1. ZrTaSi (space group P4/nmm), (100) surface, 3.8 Å film: PBEsol surface energy 2.53 J/m²
2. stannite Cu$_{2}$HgGeS$_{4}$ (100) surface (space group I$\bar{4}$2m, #121), 5.5 Å film: HSE06 (remark: doubtful: it includes the strain energy of another functional's geometry) surface energy 0.58 J/m²
3. Sb5Se5S2 (space group C2/m), (100) surface, 13.1 Å film: HSE06 (remark: doubtful: it includes the strain energy of another functional's geometry) surface energy 0.04 J/m²
4. RbTlI2 (space group R-3m), (10-10) surface, 5.8 Å film: optB88-vdW (remark: doubtful: it includes the strain energy of another functional's geometry) surface energy 0.26 J/m²
5. CoCu8 (space group I4/mmm), (001) surface, 5.3 Å film: r2SCAN+rVV10 (remark: doubtful: it includes the strain energy of another functional's geometry) surface energy 2.08 J/m²
6. Sc$_{4}$FeCo$_{3}$ (100) surface (space group I4/mmm, #139), 6.5 Å film: PET-OMat-S (machine-learned potential) surface energy 1.60 J/m²
7. Au$_{3}$AgSn$_{3}$ (10$\bar{1}$1) surface (space group R$\bar{3}$, #148), 12.9 Å film: HSE06 (remark: doubtful: it includes the strain energy of another functional's geometry) surface energy 0.51 J/m²
8. BaAu$_{2}$GaAl (100) surface (space group I$\bar{4}$m2, #119), 8.9 Å film: SG4 (remark: doubtful: it includes the strain energy of another functional's geometry) surface energy 0.91 J/m²